Calculated properties

Y2PtTe, (11-20)-cut slab, approximately 10 Å thick, indexed in the ordered unit cell, with Ir on the outermost Pt sites by HSEsol+SOC -> electronic density of states near the Fermi level (within about 0.2 eV) 0.484 states/eV per atom
V4Mo5 [C2/m] by r²SCAN -> electronic density of states near the Fermi level (within about 0.2 eV) 0.612 states/eV per atom
Ti2Co7, (001) film, about 12 Å thick, with Ir for the outermost Co by r²SCAN (remark: doubtful) -> electronic density of states near the Fermi level (within about 0.2 eV) 0.905 states/eV per atom, spin polarization near the Fermi level -30.14 %, maximum atom-resolved spin moment 1.817 μB
FeCo6Ni2, (001)-cut slab, approximately 10 Å thick, indexed in the ordered unit cell, with Mn on the outermost Co sites by PBEsol -> electronic density of states near the Fermi level (within about 0.2 eV) 1.226 states/eV per atom, spin polarization near the Fermi level -48.96 %, maximum atom-resolved spin moment 3.235 μB
SrInP [P4/nmm], (100) surface, 8.6 Å film by HSE06 -> electronic density of states near the Fermi level (within about 0.2 eV) 0.218 states/eV per atom
Ba2ScO4 [I4/mmm], (100) surface, 4.1 Å film by WC -> electronic density of states near the Fermi level (within about 0.2 eV) 1.086 states/eV per atom
Ru2NiCuAl4 (100) surface [I4mm], 4.0 Å slab by HSE12s -> electronic density of states near the Fermi level (within about 0.2 eV) 0.457 states/eV per atom
Ta4Rh5In [P4/mmm] by MS0 -> electronic density of states near the Fermi level (within about 0.2 eV) 0.704 states/eV per atom
CePtIn [P-62m] by TM -> electronic density of states near the Fermi level (within about 0.2 eV) 2.051 states/eV per atom
Rh2NiGe (110) surface [Fm-3m], 8.3 Å slab by vdW-DF-C09 -> electronic density of states near the Fermi level (within about 0.2 eV) 1.216 states/eV per atom, spin polarization near the Fermi level -44.89 %, maximum atom-resolved spin moment 0.662 μB
ZrNi5Al4 (110) surface [P4/mmm], 4.1 Å slab by PBEsol (remark: doubtful) -> electronic density of states near the Fermi level (within about 0.2 eV) 0.646 states/eV per atom
Ag4CuIn [P4/mmm], (110) surface, 4.2 Å film by r²SCAN+D3(BJ) (remark: doubtful) -> electronic density of states near the Fermi level (within about 0.2 eV) 0.398 states/eV per atom
fcc palladium (111) surface, 4.5 Å slab by r²SCAN -> electronic density of states near the Fermi level (within about 0.2 eV) 2.250 states/eV per atom
rhodium monoarsenide, (100)-cut slab, thickness ≈ 11 Å by SOGGA -> electronic density of states near the Fermi level (within about 0.2 eV) 0.610 states/eV per atom
TaCrAlC [P63mc], (10-10) surface, 7.7 Å film by r²SCAN -> electronic density of states near the Fermi level (within about 0.2 eV) 0.439 states/eV per atom, spin polarization near the Fermi level 5.05 %
Pd7Au3 [C2/m] by PBEsol -> electronic density of states near the Fermi level (within about 0.2 eV) 1.299 states/eV per atom